{"formula": "Ba4Zr3TiO12", "sg": "P4/mmm", "xc": "hybrid DFT (HSE06)", "computed Eg (with SOC) [eV]": 3.32}